First-principles data

Within r²SCAN, orthorhombic Ca5LaAu6 (space group No. 65) is found to have an atomic volume of 24.0 Å3/atom.
Cs2Tl3InBr6 (space group C2/m) was studied in r²SCAN+rVV10, where its atomic volume equals 39.2 Å3/atom.